Simulation summary

When the reaction Cu(py)* + pyridine(g) → Cu(py)2* (py = pyridine) at a top Cu atom (originally bonded to 3 Br) on CuBr(110) (cell area 1.78 nm²) is calculated with RPBE//r2SCAN+rVV10 (remark: not checked against measurements; the whole slab distorted, so it may not be the real surface), the ΔE of ligand uptake is 0.33 eV.
We ran PBEsol on diffusion of the pair of substitutional Mo and a vacancy on Ni sites along the (110) twin boundary in MnP-type NiSi (remark: not checked against measurements) and found that its E_segr vs the same defect in bulk NiSi (<0 = bound) is -0.89 eV.
We ran HSE06 on an interstitial W atom (W_i) in HfSiO4 (I41/amd) and found that its nearest-neighbour W–O distance, charge state +4 is 1.77 Å.
We ran HSE06-D3(BJ)//r2SCAN+rVV10 on the etch step (*N)3SiF + HF(g) → (*N)2SiF2 + *NH (HF breaking the Si-N back bond, with a neighbouring group of the surface as the proton's relay) on (10-10) surface of β-Si3N4 terminated by NH2 (4.5 nm⁻²) and NH (4.5 nm⁻²) (in-plane cell area of 1.32 nm²) (remark: not checked against measurements) and found that its energy of adsorption before reaction (negative = favourable) is -0.91 eV, its energy of reaction (infinitely separated reactants to product) is -0.25 eV and its reaction energy ΔE at the best site identified (product minus isolated reactants) is -0.49 eV.
When the reaction SiCl* + H* → HCl* + Si* on Rh(100) is calculated with harmonic transition-state theory on rev-vdW-DF2 (remark: this method missed its lab check on barriers; the path's real top is probably higher; probably too high; only an estimate, as no saddle converged; a reactant or product has no intact minimum), the log10(k_f/s⁻¹) at 200 °C, per site at unit coverages is -4.9, the log10(k_f/s⁻¹) at 300 °C, per site at unit coverages is -1.4 and the log10(k_f/s⁻¹) at 400 °C, per site at unit coverages is 1.0.
When interstitial O in amorphous In-Ga-Zn oxide (In:Ga:Zn = 2:1:1) (mean over sites) is calculated with r2SCAN (remark: a learned potential made the glass; not checked against measurements; it may sooner change its charge at most sites; a lower hop is often missed), the lowest single-hop barrier (charge -2, the spare oxide ion moves on) is 0.92 eV and the lowest single-hop barrier (charge 0, the O-O bond passes to another pair of O) is 1.06 eV.
We ran HSE06 ΔSCF on a Hf atom (bonded to 7 O at 1.98 to 2.68 Å and 1 H at 2.04 Å; bonded to the added H; 0.8 Å into the orthorhombic Hf0.5Zr0.5O2 from the interface) at an O vacancy with added H (charge +1; 0.8 Å into the orthorhombic Hf0.5Zr0.5O2 from the interface) in a stack of Hf0.5Zr0.5O2 (orthorhombic, (100) orientation) on SiO2 (amorphous) (remark: atoms' shifts narrowly missed their lab check; one small model of the interface; the alloy is an ordered stand-in; the frozen core made Hf's shifts 21% too large in test molecules) and found that its hafnium 4f binding-energy shift relative to the mean line inside defect-free orthorhombic Hf0.5Zr0.5O2 is 0.71 eV.
When complex formation in water (C7H6O3 + [MoO4]²⁻ → [MoO3(C7H4O3)(H2O)]²⁻) (ligand, in any protonation state: salicylate) is calculated with r2SCAN-D4/SMD//B3LYP-D4 with no outer waters (remark: not checked against measurements, and ωB97M-V/SMD's mean absolute error on binding constants is 9.3 log units), the decadic logarithm of K_eq at 25 °C is 0.5.
We ran r2SCAN on HSE06 geometries on Si on Hf's site next to Zr on Hf's site in HfO2 (Pca21) (charge -1, spin 1/2, about C1 symmetry, nucleus: Si with 3 O at 1.68 to 1.71 Å, part of the defect and with the most spin) (remark: the electron may be partly the host's own; the isotropic part lacks core polarization) and found that its Si-29 contact hyperfine constant is -1754 MHz and its axial component b of the ²⁹Si hyperfine tensor (A∥ = a + 2b) is -57.6 MHz.
We ran r2SCAN+rVV10 on an S atom (bonded to 2 H, and to Ga of the surface) of intact adsorbed H2S on bare GaAs(110) (coverage 0.74 per nm²) and found that its length of the S–H bond is 1.37 Å, its adsorbate–surface S–Ga bond length is 2.51 Å and its Δz above the uppermost heavy atom of the adsorbate-free surface is 1.6 Å.
We ran HSE06 on N on O's site next to N on O's site in ZrSiO4 (I41/amd) (charge -1, spin 1/2, about C1 symmetry) (remark: this charge is never the stable one) and found that its summed spin population Σρ(N) is 0.91 electrons, its summed spin population Σρ(O) is 0.09 electrons, its summed spin population Σρ(Si) is 0.01 electrons and its summed spin population Σρ(Zr) is -0.01 electrons.
When an adsorbed P atom on the Ir(100) surface (phosphorus coverage of 1.7 nm⁻², most stable position) is calculated with rev-vdW-DF2 (remark: the real surface reconstructs, unlike this one; not fully relaxed), the wavenumber ν̃ of the lowest of three localised phosphorus vibrations in a static lattice is 234 cm⁻¹, the middle of the three vibrational frequencies of P (host atoms fixed) is 235 cm⁻¹ and the highest of the three vibrational frequencies of P (host atoms fixed) is 290 cm⁻¹.
When an O atom (bonded to 2 In and 1 Ga at 1.84 to 2.17 Å) in amorphous In-Ga mixed oxide with a molar In-to-Ga ratio of 1:2 (defect-free, melt-quenched sample 7) is calculated with LAK on r2SCAN geometries (remark: such values missed their lab check; a learned potential made the glass), the ¹⁷O QCC (C_Q) is 3.80 MHz.
We ran r2SCAN with a full core hole on an O atom (neighbours Ga at 1.86 Å (which has 4 O), In at 2.19 Å (6 O), In at 2.36 Å (6 O), In at 2.54 Å (6 O)) in amorphous In-Ga-Zn oxide (In:Ga:Zn = 3:2:1) (defect-free, quenched sample 8, 1 eV broadening, energy scale calibrated to ZnO's measured peak) (remark: such values missed their lab check; a learned potential made the glass) and found that its rising-edge energy at 0.25 Mb in the O K-edge absorption spectrum is 531.69 eV, its centre of gravity of the oxygen K-edge X-ray absorption spectrum over 528–548 eV is 538.16 eV, its 1st peak energy in O K-XANES (of 3 peaks) is 533.9 eV, its O K-edge absorption peak energy (2nd of 3 peaks) is 536.6 eV and its energy position of peak 3 of 3 in the O K-edge absorption spectrum is 544.8 eV.
We ran RPBE//r2SCAN+rVV10 on the reaction N(g) → N(surface) on niobium (110) surface, bare before adsorption, with 13.0 × 10¹⁴ N atoms/cm² adsorbed (cell area 0.92 nm²) (remark: r2SCAN+rVV10 missed its lab check; a rebuilt layer, which a real surface needn't reach) and found that its integral reaction energy at this coverage, averaged from zero coverage is -7.12 eV.
We ran RPBE on rescaled rev-vdW-DF2 geometries on antimony replacing one molybdenum atom 4.6 Å beneath the silicon-terminated (10-11) face of hexagonal MoSi2 (remark: the same calculation in rev-vdW-DF2 missed its lab check on pure metals) and found that its energy change on replacing one molybdenum atom with antimony drawn from gaseous SbH3 less 3/2 H2, the removed atom going to solid molybdenum is 4.79 eV.
We ran r2SCAN on P on the In site paired with substitutional Cd on the In site (P_In–Cd_In) in zinc-blende InP (defect charge of -1) (remark: such values missed their lab check, which had only other elements; one k-point can split like atoms by about 0.3 eV) and found that its P 2p binding energy shift relative to defect-free bulk in the initial-state approximation (single atom 1.2 Å from the defect centre) is 0.14 eV, its P 2p binding energy shift relative to defect-free bulk in the initial-state approximation (single atom 1.7 Å from the defect centre) is 1.21 eV, its P 2p binding energy shift relative to defect-free bulk in the initial-state approximation (single atom 2.6 Å from the defect centre) is 0.36 eV, its P 2p binding energy shift relative to defect-free bulk in the initial-state approximation (single atom 3.0 Å from the defect centre) is -0.82 eV, its In 3d binding energy shift relative to defect-free bulk in the initial-state approximation (single atom 3.3 Å from the defect centre) is -0.24 eV and its P 2p binding energy shift relative to defect-free bulk in the initial-state approximation (single atom 3.5 Å from the defect centre) is 0.41 eV.
When a Zn atom (bonded to 5 O; 3.73 Å from the defect) at an O vacancy with one H 2.1 Å away (charge -1; as H on metal; the missing O was bonded to 1 Ga and 2 Zn; the metals nearest to the vacant site are Ga at 1.5 Å, Zn at 1.6 Å, Zn at 1.9 Å, Ga at 3.3 Å and Zn at 3.4 Å) in amorphous 1:1:4 indium-gallium-zinc oxide is calculated with r2SCAN (remark: not checked against measurements; a learned potential made the glass; it may ionize in a larger cell; metals trap two of the electrons, and in HSE06 such forms are almost never as stable as charge +1; without the cell's charged background, about 0.2 eV higher per unit of positive charge; with the core hole its sign may differ), the Zn 1s BE shift (initial state only) vs. mean Zn BE of the defect-free film is -0.49 eV and the initial-state Zn 1s core-level binding energy shift relative to the same atom in the defect-free structure is 0.04 eV.
We ran LAK on r2SCAN geometries on a Ga atom (bonded to 5 O; 3.97 Å from the defect) at an O vacancy holding one H (charge +1; as H on metal; the missing O was bonded to 2 In and 2 Ga; nearest metals Ga at 1.8 Å, In at 2.2 Å, Ga at 2.3 Å, In at 2.4 Å and Ga at 3.4 Å) in amorphous In-Ga mixed oxide with a molar In-to-Ga ratio of 2:1 (remark: such values missed their lab check; a learned potential made the glass; the structure isn't a minimum in HSE06) and found that its C_Q(⁷¹Ga) is 13.0 MHz.
When the band of the Si-C stretch of CH3 bonded to Si (one mode per cell) at the reacting site after the step SiH3CH3(g) → SiH3* + CH3* (at two bonded surface atoms (bare Si and bare Si)) on H-terminated Si(110) (apart from the reaction site) (simulation cell of 1.3 nm²) is calculated with rev-vdW-DF2 (remark: the product may have lower forms), the harmonic normal-mode frequency is 663 cm⁻¹.
When O* on Si-terminated tetragonal WSi2(112) pre-covered with 9.6 O nm⁻² (A = 1.24 nm²) is calculated with rev-vdW-DF2 (remark: the surface itself rearranges; the layer rearranges into a lower form than its reference; the layer has a lower arrangement that the search missed; the search may have missed a lower arrangement of the layer; may include a further rebuilding of the surface), the Bader net charge Q_ads is -1.56 e, the work function shift upon adsorption is 0.07 eV and the highest adsorbate normal-mode frequency (harmonic approximation) is 610 cm⁻¹.
When the reaction Si-Si + HBr → Si-Br + H-Si of one molecule with one Si-Si bond in amorphous hydrogenated silicon carbide (a-SiC:H) containing 42 at.% hydrogen (Si40C44H60 model) (at one 2.39 Å bond picked for a low transition state, for a low product and as typical, with the attacked Si bonded to 2 C and 2 Si, and the leaving Si to 1 H, 2 C and 1 Si at angles of 98°, 116° and 116° to the bond) is calculated with rev-vdW-DF2 on r2SCAN+rVV10 geometries (remark: the same calculation in r2SCAN+rVV10 missed its lab check on reaction energies; the glass is a bond-switching model), the energy change on reaction, starting from the free gas and the gas-free glass (negative when favoured) is -0.32 eV.
When rutile GeO2 (P42/mnm) with Cl at 2.08% of the O positions and a dopant density of 1.5 × 10²¹ /cm³ (periodic charge-neutral doping, pristine r2SCAN lattice constants, SOC not included) is calculated with LAK on r2SCAN geometries (remark: the same calculation in HSE06 missed its lab check), the calculated Δ(E_C − E_V) of the pristine host with the same density n of jellium-compensated electrons is 0.005 eV, the increase in the absorption threshold energy on adding the same number of electrons to the undoped host in jellium is 1.509 eV, the conductivity effective mass of the undoped host with an equal electron concentration in jellium is 0.489 mₑ and the Drude plasma frequency of the pristine host with the same electron concentration and a uniform compensating background is 2.05 eV.
When an O atom (bonded to 2 Ga and 1 Zn; 3.06 Å from the defect) at an O vacancy (charge +2; the missing O was bonded to 3 Ga; nearest metals Ga at 2.3 Å, Ga at 2.3 Å, Ga at 2.9 Å, Zn at 3.0 Å and Ga at 3.0 Å) in amorphous 1:4:1 indium-gallium-zinc oxide is calculated with r2SCAN (remark: such values missed their lab check; a learned potential made the glass; includes a lasting rearrangement of the glass; the sign means little, as η is near 1), the ¹⁷O QCC (C_Q) is -4.77 MHz and the η_Q is 0.94.